Computed values

| crystal | symmetry | method | result |
|---|---|---|---|
| ZrRuGa | P-62m | r²SCAN | bare Drude plasma energy 3.47 eV; minimum Drude plasma frequency over polarization directions 3.24 eV; position of the lowest plasmon resonance 16.79 eV; solar absorptance of an opaque sample 46 %; T_lum (film thickness 10 nm) 21 %; width of the hyperbolic frequency range 0.00 eV |
| Th2Pd | I4/mcm | r²SCAN | perceptual lightness L* 88; CIELAB a* -1; CIELAB b* 3; C* value in CIELAB color space 3 |
| RbAc2PaS6 | R3 | r²SCAN+rVV10 | rubidium 4p occupation number per atom 6.0; VBM-referenced center of mass of the occupied Rb 4p partial DOS -9.54 eV; actinium 6d occupation number per atom 1.7; actinium 5f occupation number per atom 0.5; VBM-referenced center of mass of the occupied Ac 5f partial DOS -2.20 eV; protactinium 6d occupation number per atom 2.7 |
| GaAlSe2 | I4/mcm | r²SCAN + spin-orbit coupling | spin-splitting energy ΔE (VB) 0.00 meV; VB spin-splitting coefficient α 0.00 eV Å; conduction-electron spin splitting 0.00 meV; linear spin-splitting coefficient of the conduction band 0.00 eV Å |
| ZnVMoO4 | C2/c | r²SCAN+U | E_form -2.10 eV/atom |
| Sr2TaVO6 | I4/m | r²SCAN+U | E_form -3.25 eV/atom |
| V4MnFe3 | P4/mmm | r²SCAN | mean Bader basin volume V_Bader of V 11.1 Å^3; mean Bader basin volume V_Bader of Mn 14.8 Å^3; mean Bader basin volume V_Bader of Fe 15.0 Å^3 |
| C10H10Fe2O6Se2Sn | P-1 | r²SCAN+rVV10 | H–C nearest-neighbor distance 1.09 Å; C–O nearest-neighbor distance 1.15 Å; Fe–C nearest-neighbor distance 1.76 Å; C–Se nearest-neighbor distance 1.96 Å; Sn–C nearest-neighbor distance 2.14 Å |